DFT results

Crystal; Symmetry; System; Method; Remark; Result; experimental value
orthorhombic Ag5PO4F2; Amm2, No. 38; -1.5% uniaxial strain parallel to [100]; DFT-r2SCAN; -; average volume per atom 14 A^3/atom; -
rhombohedral Pb2ScLiO6; R3, No. 146; -; MACE-MPA-0 (machine-learned potential); -; bulk modulus B0 89 GPa; -
monoclinic VCsAs2O7; C2, No. 5; -; PBEsol+SOC; -; "highest spin moment of any atom 1.803 μB; largest absolute orbital contribution to an atom's magnetic moment 0.066 μB"; -
tetragonal Ga2Fe5Si; I4/mmm, No. 139; biaxially strained by +1.5% in the (001) plane; r2SCAN-L; -; magnetic moment per atom 0.3 μB/atom; -
triclinic C7H8O2S; P-1, No. 2; -; HSE06+D3; -; "lattice parameter a 7.530 Å; b-axis lattice constant 7.729 Å; c-axis length 7.891 Å; volumetric mass density 1.462 g cm⁻³; average nearest-neighbor distance 1.181 Å"; -
cubic YMg; Pm-3m, No. 221; in the MgLa lattice; BLYP; doubtful; ν_VRH 0.228; -
Sc5IrIn4; P4/mmm; -1% biaxial strain in the (001) plane; LDA (VWN); -; DOS within ~0.2 eV of EF 0.905 states/eV per atom; -
orthorhombic In2CuNi2Pd; Cmmm, No. 65; -; DFT-r2SCAN; -; average volume per atom 17 A^3/atom; -
monoclinic C10H24N2O4; C2/m, No. 12; -; HSE06+D3(BJ); -; electron band mass 4.10 m0; -
cubic FeTiSi2; Fm-3m, No. 225; in the MnFeSi2 lattice; DFT-HSE06; -; magnetic moment per atom 0.6 μB/atom; -
tetragonal Cu2VZrGe4; P4mm, No. 99; -; DFT-r2SCAN; -; bulk modulus B0 133 GPa; -
monoclinic BiTaO4 (bismuth orthotantalate); P2/c, No. 13; in the InTaO4 lattice; DFT-PBEsol; -; bulk modulus B0 96 GPa; -
orthorhombic WNa2F6; Immm, No. 71; -; DFT-r2SCAN; -; average volume per atom 12 A^3/atom; -
orthorhombic YCa3NP2; Immm, No. 71; +0.75% uniaxial strain parallel to [001]; GW (G0W0 from HSE06); -; calculated minimum direct band gap 1.986 eV; -
2H-strontium nickelate; -; biaxially strained by +1.6% in the (11-20) plane; r2SCAN+SOC; -; calculated minimum direct band gap 1.843 eV; -
orthorhombic CTe2 (carbon ditelluride); Pbcn, No. 60; biaxially strained by +1.6% in the (001) plane; HSEsol; -; calculated band gap 1.7 eV; -
Ti2TaNi; P4/mmm; -; DFT-PBEsol; -; "DOS within ~0.2 eV of EF 0.904 states/eV per atom; Fermi-surface average of vF 2.765 10⁵ m/s"; -
hexagonal ordered FrZn0.5Cd0.5As; P-6m2, No. 187; biaxially strained by +0.5% in the (0001) plane; DFT-r2SCAN; -; (0001) out-of-plane strain -0.106 %; -
rhombohedral BiIn2Cu; R3m, No. 160; under 1.5 GPa pressure; DFT-PBEsol; -; average volume per atom 23 A^3/atom; -
trigonal ordered Mg0.5Hg0.25Zn0.25Te; P3m1, No. 156; -; DFT-r2SCAN; -; median of the energy distribution of optical transitions 4.756 eV; -
Sr2AlNbO6; Fm-3m; +3% biaxial strain in the (001) plane, other dimensions held; DFT-PBEsol; doubtful; electron band mass 0.95 m0; -
HfNbF6; Fm-3m; -; SCAN; doubtful: it includes the strain energy of another functional's geometry; heat of formation -3.2 eV atom⁻¹; -
hexagonal PdGdGe; P-62m, No. 189; -; DFT-PBEsol; -; heat of formation -0.9 eV atom⁻¹; -
wurtz-stannite CdCu2SiS4; -; under 7.5 GPa pressure; DFT-HSE06; -; "calculated minimum direct band gap 2.675 eV; median of the energy distribution of optical transitions 7.264 eV"; CdCu2SiS4 (orthorhombic, Pmn21) at ambient pressure: band gap = 2.45 eV